Simulation summary

## W2Co3Cu3 (space group No. 155)
PBEsol results
DOS within ~0.4 eV of EF: 0.639 states/eV per atom

## Y3Sc3AsS5 (space group Cm)
HSE06 results
DOS within ~0.4 eV of EF: 0.377 states/eV per atom
enthalpy of mixing ΔH_mix from the C2/m end members Sc6AsS5 and Y6AsS5: 22.71 meV atom⁻¹

## ordered Cd0.5Hg0.5S (space group No. 166), (10-10)-oriented surface, 5.9 Å thick layer
SG4 results
surface formation energy: 0.24 J/m²

## PbCd2ZnSe4 (space group No. 8), (010)-oriented surface, 10.6 Å thick layer
LDA results
remark: doubtful: it includes the strain energy of another functional's geometry
surface formation energy: 0.28 J/m²

## MgPb2SnSe4 (space group C2/m), (010) surface, 10.4 Å film
r2SCAN+rVV10 results
IP: 4.49 eV

## Li6Ni2Ag (space group No. 12)
r2SCAN results
DOS within ~0.4 eV of EF: 0.395 states/eV per atom

## Mg6RhIn2 (space group P31m)
r2SCAN+SOC results
remark: doubtful
DOS within ~0.4 eV of EF: 0.353 states/eV per atom

## VMo4 (space group No. 12), (010)-oriented surface, 4.4 Å thick layer
MACE-MPA-0 (machine-learned potential) results
surface formation energy: 2.58 J/m²

## ordered In0.25Ga0.25Al0.5P (space group No. 121), (100)-oriented surface, 13.9 Å thick layer
HSE06 results
calculated band gap: 1.94 eV

## La2RhAl4Ge2 (space group No. 139), (100)-oriented surface, 6.4 Å thick layer
PET-OMAD-S (machine-learned potential) results
surface formation energy: 1.15 J/m²

## MnCoS2 (space group No. 115), two-dimensional (2D) nanosheet, 2-layer stack
r2SCAN+rVV10 results
work function: 5.02 eV

## AuGaTe2 (space group No. 72), two-dimensional (2D) nanosheet, 1 layer thick
TASK results
calculated band gap: 1.86 eV

## AgAu5Cu10 (space group Immm)
r2SCAN results
DOS within ~0.4 eV of EF: 0.258 states/eV per atom
enthalpy of mixing ΔH_mix from the Cmmm end members Au3Cu5 and Ag3Cu5: -9.909 meV atom⁻¹

## ordered Ta0.5Nb0.5VO3 (space group No. 146), W on the Ta site (W_{Ta}), 1 out of 4
PBEsol results
remark: doubtful: the cells may be in different spin or electronic states, so their differences needn't come from the stated change
DOS within ~0.4 eV of EF: 0.467 states/eV per atom
spin polarization near EF: 8.57 %
M_tot per cell: 10.99 μ_B

## Mg2NbPd3 (space group No. 123), (110)-oriented surface, 6.2 Å thick layer
HSE06 results
remark: doubtful: it includes the strain energy of another functional's geometry
surface formation energy: 1.46 J/m²

## WTi2VO8 (space group No. 65)
PBEsol results
remark: not the ground state
E_f: -2.66 eV/atom

## CuAgB2Se4 (space group No. 82)
PBEsol results
V/N: 17.7 Å3/atom

## CaMg4Pd2 (space group No. 136), (001)-oriented surface, 8.8 Å thick layer
SCAN+rVV10 results
remark: doubtful: it includes the strain energy of another functional's geometry
surface formation energy: 1.10 J/m²

## YRh4CuGa2 (space group No. 123), neutral Y vacancy (V_{Y}), supercell of 32 atoms
vdW-DF3-opt2 results
DOS within ~0.4 eV of EF: 0.684 states/eV per atom

## CsAsH2 (space group No. 8), (010)-oriented surface, 8.9 Å thick layer
HSE06 results
calculated Eg^dir: 2.482 eV

## ZnSn4 (space group No. 68)
HSE06 results
remark: doubtful: it includes the strain energy of another functional's geometry
E_f: 0.15 eV/atom

## TaPt9Cu2 (space group No. 123), neutral Pt vacancy (V_{Pt}) (site 1 of 4), 24-atom supercell, referenced to the pure elements
SOGGA results
remark: doubtful: it includes the strain energy of another functional's geometry
E_f: 2.29 eV

## La2ZnVO6 (space group R-3), neutral V-on-La antisite, 30-atom cell
r2SCAN results
mean outward displacement of first-shell atoms from the defect site: -0.411 Å
largest displacement of a host atom: 0.424 Å

## NbAu4Ag (space group P4/mmm)
r2SCAN+SOC results
DOS within ~0.2 eV of EF: 0.475 states/eV per atom